| Compound | Case | Functional | Remark | Harmonic free energy of adsorption at 10 Pa (200 °C) [eV] | Harmonic free energy of adsorption at 10 Pa (300 °C) [eV] | Harmonic free energy of adsorption at 10 Pa (400 °C) [eV] |
|---|---|---|---|---|---|---|
| Al(acac)(CH3)2 adsorbed on Al-terminated RuAl(100) | acac: acetylacetonate | rev-vdW-DF2 | this method missed its lab check on binding energies | -1.07 | -0.73 | -0.40 |